DFT results

We ran PBEsol on tetragonal CaF₆Zr (P4₂/m, tetragonal) and found that its ε(0) is 22.0.
We ran r2SCAN+rVV10 on triclinic Hg₃Rb₂Se₄ (P1̄, triclinic) and found that its CBM effective mass is 0.22 m₀.
We ran r2SCAN+rVV10 on triclinic Al₂BaI₆Te (P1̄, triclinic) and found that its calculated min. direct gap is 3.44 eV.
When hexagonal Ga₂Mg₆Ni (P6̄2m, hexagonal) (spin-unpolarized) is calculated with r²SCAN, the crystal density is 3.43 g cm⁻³, the E_coh is 2.43 eV/atom and the electronic density of states at the Fermi level N(EF) is 0.391 per eV per atom.
When LiZr3N4 (I4/mmm) is calculated with r²SCAN, the volume per atom is 11.5 Å³ per atom.
We ran r²SCAN on tetragonal LuRu₂Si₂ (I4/mmm, tetragonal) and found that its total magnetic moment per atom is 0.00 μ_B/atom.
We ran HSE06 on cubic CuScSn (F4̄3m, cubic) and found that its calculated band gap is 0.00 eV.
We ran r²SCAN on anatase O₂Ti and found that its total magnetic moment per atom is 0.00 μ_B/atom.
When tetragonal PbS₂ (I4/mcm, tetragonal) is calculated with r²SCAN, the electronic dielectric constant is 11.94.
We ran r2SCAN+rVV10 on orthorhombic AcBiBr (Cmcm, orthorhombic) and found that its crystal density is 7.96 g cm⁻³, its E_compound − E_competing phases is 77 meV atom⁻¹, its E_coh is 4.18 eV/atom and its electronic density of states at the Fermi level N(EF) is 0.09 per eV per atom.
When Na2TbTlPb4 (P4/mmm) is calculated with a learned potential, quasi-harmonic to first order, on a structure that the potential relaxed and DFT didn't, the αL (directional avg., 300 K, ML potential) is 23.4 10⁻⁶/K, the mean Grüneisen constant at 300 K using a machine-learned force field is 1.82, the MLIP-predicted isochoric thermal pressure coefficient at 300 K is 2.75 MPa/K, the αa(300 K) from a machine-learned interatomic potential is 21.9 10⁻⁶/K, the linear thermal expansivity parallel to b at T = 300 K (machine-learned force field) is 21.9 10⁻⁶/K and the axial thermal expansivity (1/c)(dc/dT) at 300 K from an ML potential is 26.4 10⁻⁶/K.
We ran r²SCAN on hexagonal Cu₂InY (P6₃/mmc, hexagonal) and found that its total magnetic moment per atom is 0.00 μ_B/atom.
When triclinic Cs₉Mo₆O₄₀Re₅ (P1, triclinic) is calculated with HSE06, on the structure from r2SCAN, of the electrons alone, at long wavelengths, the refractive index from the HSE06 hybrid functional is 1.628 and the HSE06-calculated refractive-index anisotropy Δn is 0.054.
When rhombohedral BiNbO₆Sr₂ (R3, rhombohedral) is calculated with r²SCAN, the crystal density is 6.08 g cm⁻³ and the E_coh is 5.62 eV/atom.
We ran the Bethe-Salpeter equation (on r2SCAN's bands) on monoclinic Br₅Cl (C2, monoclinic) and found that its BSE binding energy of the lowest singlet exciton is 0.633 eV, its splitting between the lowest singlet and the lowest bright exciton is 0.000 meV, its total oscillator strength of the first bright excitonic transition is 2.11 per nm³, its polarization-maximized oscillator strength of the lowest bright excitonic transition is 6.3 per nm³ and its exciton singlet–triplet splitting is 379.7 meV.
When rhombohedral N₂O₆Zn (R3, rhombohedral) is calculated with r²SCAN, the ε_elec from r2SCAN is 2.77.
When tetragonal FO₂PbSc (P4/mmm, tetragonal) is calculated with r2SCAN, of the electrons alone, at long wavelengths, the refractive index (RI) is 2.407 and the birefringence δ is 0.086.
We ran r2SCAN+rVV10 on triclinic I₂NbO (P1̄, triclinic) and found that its crystal density is 5.55 g cm⁻³, its E_compound − E_competing phases is -33 meV atom⁻¹ and its E_coh is 4.60 eV/atom.
When Li2O2 (P-6m2) is calculated with HSE06, the ΔHf is -1.40 eV/atom. In experiments on Li2O2 (P63/mmc), the formation enthalpy is -151.8 kcal/mol (298 K).
We ran r²SCAN on tetragonal Ba₂Ge₂Mg (P4/mbm, tetragonal) and found that its ΔHf is -0.48 eV/atom.
When cubic AlAuMg (F4̄3m, cubic) (wavelength: 633, thickness: 10) is calculated with PBE, the smallest eigenvalue of the plasma frequency tensor is 7.53 eV, the width of the transparency window above the lowest plasmon is 0.00 eV, the power reflection coefficient at 633 nm is 86 %, the plasmonic quality factor −ε1/ε2 at 633 nm is 3.08, the CIE 1976 lightness (L*) is 90 and the red–green coordinate a* is -6.
When tetragonal Pb₂Rh (I4/mcm, tetragonal) is calculated with PBEsol with the coupling to phonons, the linear specific heat coefficient is 5.41 mJ/(mol K²).
When monoclinic ordered Ba₀.₂₅Ca₀.₇₅TiO₃ (Pm, monoclinic) is calculated with r2SCAN+rVV10, the volume per atom is 11.6 Å³ per atom.
We ran r²SCAN on rhombohedral O₆SbSr₂Y (R3̄, rhombohedral) and found that its crystal density is 5.68 g cm⁻³, its E_compound − E_competing phases is 7 meV atom⁻¹ and its E_coh is 5.67 eV/atom.